Simulation summary

InAu2Sb (R-3m), +2.4% uniaxial strain along [1-100], other dimensions held / DFT-PBEsol / electronic density of states near the Fermi level (within about 0.2 eV) 0.444 states/eV per atom / Fermi velocity averaged over the Fermi surface 10.84 10⁵ m/s / strain energy 4.956 meV atom⁻¹ / axial stress under uniaxial loading (tensile positive) 2.857 GPa
tetragonal BiCuOTe (P4/nmm) / WC / electronic density of states near the Fermi level (within about 0.2 eV) 0.119 states/eV per atom
Ga4N3As (P3m1), +3% uniaxial strain along [1-100], other dimensions held / DFT-PBEsol / electronic density of states near the Fermi level (within about 0.2 eV) 0.114 states/eV per atom / strain energy 7.397 meV atom⁻¹ / axial stress under uniaxial loading (tensile positive) 5.865 GPa
orthorhombic CuRuMo2 (Cmmm), constrained to the Ta2RuCu lattice / LDA (VWN)+SOC / electronic density of states near the Fermi level (within about 0.2 eV) 0.934 states/eV per atom / Fermi velocity averaged over the Fermi surface 3.472 10⁵ m/s
hexagonal Zn4AuHf (P6/mmm) / DFT (LDA) / electronic density of states near the Fermi level (within about 0.2 eV) 0.351 states/eV per atom
Hf2WSe2Te4 (P3m1) / DFT-r2SCAN / electronic density of states near the Fermi level (within about 0.2 eV) 0.257 states/eV per atom
hexagonal Al2PtHf6 (P-62m), under an applied pressure of 6 GPa / DFT-r2SCAN / electronic density of states near the Fermi level (within about 0.2 eV) 0.716 states/eV per atom
tetragonal IrPtLaP2 (I-4m2) / DFT-PBEsol / electronic density of states near the Fermi level (within about 0.2 eV) 0.665 states/eV per atom / polycrystalline shear modulus in the Voigt-Reuss-Hill approximation 28.67 GPa / Hill Young's modulus EH 79.88 GPa / elastic constant C11 232.7 GPa / elastic constant C12 112.2 GPa / elastic constant C13 89.01 GPa
tetragonal Ni2Zr2Ca (I4/mmm), constrained to the CaZr2Ir2 lattice / HISS / electronic density of states near the Fermi level (within about 0.2 eV) 0.418 states/eV per atom
tetragonal Ru2SrGe2 (I4/mmm) / DFT-PBEsol / electronic density of states near the Fermi level (within about 0.2 eV) 0.466 states/eV per atom / orientationally averaged unscreened plasma frequency 2.873 eV / in-plane Drude plasma frequency 2.980 eV / unscreened plasma frequency along c 2.648 eV / bulk resistivity × MFP, directional mean 25.29 10⁻¹⁶ Ω m² / basal-plane ρλ 23.83 10⁻¹⁶ Ω m²
monoclinic In3BN2P2 (Pm) / N12 / electronic density of states near the Fermi level (within about 0.2 eV) 0.068 states/eV per atom
tetragonal HgPb4S3Se2 (I4mm) / DFT (LDA) / electronic density of states near the Fermi level (within about 0.2 eV) 0.184 states/eV per atom